DFT results

Task: estimate the DFT-PBE result for trigonal Na₂BaMgPNO₈ (P3, No. 143) (remark: doubtful).
Answer: hole effective mass m_h* harmonically averaged over directions 3.245 m_0

Q: What does DFT-PBEsol give for hexagonal MnFe₃ (P6̄m2, No. 187)?
A: The lattice parameter a is 2.436 angstrom, the c-axis lattice parameter is 7.717 angstrom, the volumetric mass density is 9.318 g/cc, the mean nearest-neighbour distance is 2.385 angstrom and the minimum interatomic distance is 2.382 angstrom.